Computed values

PBE+D3 gives AlGa4AsPSb3 in P1, triclinic (remark: doubtful: it includes the strain energy of another functional's geometry) an alloy formation enthalpy from the Cm parent compounds Ga4AlAs2Sb3 and Ga4AlP2Sb3 of -0.515 meV per atom.